DFT results

According to r2SCAN+D3(BJ), WMo2S2Se4 in Cm (+1.2% uniaxial strain along [010]) has a volume per atom of 19.8 Å^3/atom.